1. B2S3 (P21/c, no. 14): r2SCAN+rVV10 hole effective mass along the b axis 1.0 m₀, effective hole mass along a direction 2° from the a axis 1.4 m₀, hole effective mass at 2° from the normal to the ab plane 44 m₀
2. Rb2CeScSe4 (P2/m): r2SCAN+rVV10 hole effective mass along the b axis 19 m₀
3. C10H16O3 (P21): r2SCAN+rVV10 effective hole mass along a direction 11° from the a axis 49 m₀
4. Al3CrO6 (R3, no. 146): r2SCAN+U m* of holes parallel to the (001) plane 11 m₀, mh* (∥ c) 9.7 m₀
5. C10H12N2NiO6S2 (P-1, no. 2): r2SCAN+rVV10 hole effective mass at 18° from the normal to the ab plane 1.9 m₀, mh* (18° from b) 4.5 m₀, mh* (8° from a*) 15 m₀
6. PbCd2ZnF8 (P2/m): r2SCAN hole effective mass at 13° from [10−1] 0.93 m₀, hole effective mass along the b axis 3.2 m₀, hole effective mass at 12° from [101] 14 m₀
7. Cs2Rb2RuO4 (C2/m, no. 12): r2SCAN mh* (∥ a) 11 m₀, hole effective mass along the b axis 22 m₀
8. Cs2ZnSiO4 (Cmc21, no. 36): r2SCAN mh* (∥ c) 6.8 m₀, mh* (∥ a) 8.0 m₀, hole effective mass along the b axis 22 m₀
9. Cs3Sc2NpS6 (C2/m, no. 12): r2SCAN+rVV10 mh* (∥ a) 2.5 m₀, hole effective mass along the b axis 4.0 m₀
10. AgCrP2Se6 (C2): r2SCAN+rVV10 hole effective mass along the b axis 0.59 m₀, [101] hole mass 0.63 m₀, hole effective mass at 6° from [10−1] 5.1 m₀
11. CsNa(NH2)2 (P3221): r2SCAN m* of holes parallel to the (001) plane 27 m₀, mh* (∥ c) 15 m₀
12. PbCrO(BO3) (Pnma): r2SCAN+U hole effective mass along the b axis 1.9 m₀, mh* (∥ c) 2.6 m₀, mh* (∥ a) 12 m₀
13. CdZnSe2 (I-42d): r2SCAN+rVV10 m* of holes parallel to the (001) plane 0.71 m₀, mh* (∥ c) 0.70 m₀
14. Rb4BiNp3Te8 (R-3m): r2SCAN+rVV10 m* of holes parallel to the (001) plane 0.54 m₀, mh* (∥ c) 8.9 m₀
15. NiSnF6·6H2O (R-3): r2SCAN+U+rVV10 m* of holes parallel to the (001) plane 7.9 m₀, mh* (∥ c) 12 m₀
16. C15H19NO3 (P21, no. 4): r2SCAN+rVV10 mh* (19° from a*) 31 m₀